Simulation summary

PBEsol + Boltzmann transport with a constant mean free path run on cubic Laves phase Al2Lu in Fd-3m, r2SCAN structure (remark: not checked against measurements) finished: transverse orbital magnetoresistance Δρ/ρ at Bλ = 100 T nm (averaged over three axes) = 1.4 %, transverse orbital magnetoresistance Δρ/ρ at Bλ = 1000 T nm (averaged over three axes) = 41 %, relative resistivity change from orbital motion in a longitudinal magnetic field, averaged over three axes at Bℓ = 100 T nm = 0.99 %, relative resistivity change from orbital motion in a longitudinal magnetic field, averaged over three axes at Bℓ = 1000 T nm = 24 %